First-principles data

At the r2SCAN level, trigonal MnFePdNi [#156] (remark: doubtful: it includes the strain energy of another functional's geometry) shows a formation energy per atom of 0.41 eV/atom.
According to PBE, monoclinic Fe3CoB4 [#6] (+2% uniaxial strain along [001]) has a volume of 8.0 A^3/atom.